According to r2SCAN, the Ba2AgMoO6 (001) surface (C2/m) (outermost layer half a plane of Ag, subsurface O) has a mean of the two principal surface stresses (tension positive) of 0.3 N/m.